At the r²SCAN ΔSCF on r²SCAN+rVV10 geometries level, an O atom (in Cl3OW; bonded to W, and to Si of the surface) of reacted WOCl4 (split into Cl3OW (on Ni and Si) and Cl (on Si)) on NiSi(010) (clean surface, Pnma indexing, b = shortest axis) (adsorbed at a surface density of 0.89 × 10¹⁴ per cm²) (remark: not checked against measurements; the thin slab distorts; the surface is metastable, as it has a lower form; other products may be lower) shows an O 1s core-electron binding energy shift (ΔCEBE) relative to O bound to W in an isolated WOCl4 molecule once the adsorbate-free substrate's work function is added of -3.42 eV, an initial-state part of BE(O 1s) + Φ(adsorbate-free surface) − BE(1s of W-bonded O in WOCl4 gas) of -1.36 eV and a core-hole screening part of the O 1s CLS relative to O bonded to W in an isolated WOCl4 molecule, with the pre-adsorption surface work function added to the binding energy of -2.06 eV.
According to PBEsol ΔSCF on r²SCAN+rVV10 geometries, an O atom (in C2H3O2; bonded to C, and to Y of the surface) of reacted acetic acid (split into C2H3O2 (on Y) and H (on O)) on uncovered (111) face of Y2O3 in its bixbyite form (adsorbed at a surface density of 0.52 × 10¹⁴ per cm²) (remark: not checked against measurements; other products may be lower) has an O 1s binding energy minus that of O bonded to C in gaseous AcOH of -1.38 eV.
At the r²SCAN ΔSCF level, an O atom (neighbours Zn at 1.88 Å (which has 4 O), Zn at 1.98 Å (3 O), Zn at 2.04 Å (4 O), In at 2.49 Å (6 O); 2.61 Å from the defect) at an O vacancy holding one H (charge +1; as H on metal; the missing O was bonded to 1 In and 3 Zn; nearest metals Zn at 1.8 Å, Zn at 2.0 Å, In at 2.2 Å, Zn at 2.6 Å and Ga at 3.3 Å) in amorphous InGaZnO4 (remark: not checked against measurements; a learned potential made the glass; without the cell's charged background, about 0.2 eV higher per unit of positive charge) shows a ΔE_B(O 1s) with respect to the pristine-film O average of -0.18 eV.
According to PBEsol ΔSCF on HSE06 geometries, an O atom (bonded to 1 Si at 1.65 Å and 2 Zn at 2.05 to 2.09 Å; bonded to the added Si; 1.5 Å into the amorphous InGaZn4O7 from the interface) at Si on Zn's site with added H (charge +3; 2.3 Å into the amorphous InGaZn4O7 from the interface) in a stack of non-crystalline Al2O3 layer over a non-crystalline InGaZn4O7 underlayer (remark: atoms' shifts narrowly missed their lab check; one small model of the interface; includes a wider rearrangement of the stack) has a ΔBE(O 1s) vs. the interior mean of defect-free amorphous InGaZn4O7 of 1.42 eV, an O 1s core-level shift in the initial-state approximation, relative to the average for atoms inside the amorphous InGaZn4O7 in the absence of the defect of 0.88 eV and a core-hole relaxation contribution to the O 1s chemical shift vs. the defect-free a-InGaZn4O7 interior average of 0.54 eV.